Calculated properties

La2Co2Te (space group P63/mmc, No. 194) / r²SCAN + spin-orbit coupling / net spin magnetization: 0.20 T
ZrCo4Au (space group F-43m, No. 216) / r²SCAN + spin-orbit coupling / net spin magnetization: 0.89 T
NaCu3MnSe4 (space group P-43m, No. 215) / r²SCAN + spin-orbit coupling / net spin magnetization: 0.18 T
Co21Sn2B6 (space group Fm-3m, No. 225) / r²SCAN + spin-orbit coupling / net spin magnetization: 1.07 T [observed: saturation moment per atom = 0.514 μB (tau (Cr23C6 type), per Co atom, extrapolated to 0 K and infinite field)]
MnFe2Ni (space group I4/mmm, No. 139) / r²SCAN + spin-orbit coupling / net spin magnetization: 0.52 T
La2Fe5Si4 (space group Fmmm) / r²SCAN + spin-orbit coupling / net spin magnetization: 0.15 T
Fe4Ni3 (space group I4/mmm, No. 139) / r²SCAN + spin-orbit coupling / net spin magnetization: 2.01 T
VFe2Pd (space group P4/mmm, No. 123) / r²SCAN + spin-orbit coupling / net spin magnetization: 0.62 T
Heusler Ni2MnSi / r²SCAN + spin-orbit coupling / net spin magnetization: 1.11 T
V6AlAs (space group Pm-3, No. 200) / r²SCAN + spin-orbit coupling / net spin magnetization: 0.14 T
ZrCo4In (space group F-43m, No. 216) / r²SCAN + spin-orbit coupling / net spin magnetization: 0.91 T
HfMn2Ge2 (space group I4/mmm, No. 139) / r²SCAN + spin-orbit coupling / net spin magnetization: 0.75 T